Calculated properties

| crystal | symmetry | system | method | reflectance at 633 nm [%] | plasmonic quality −ε1/ε2 at 633 nm | lightness L* | redness a* | yellowness b* | chroma C* |
|---|---|---|---|---|---|---|---|---|---|
| IrKO₃ | Cmcm | wavelength: 633, thickness: 10 | r²SCAN | 14 | 0.00 | 54 | -9 | -11 | 14 |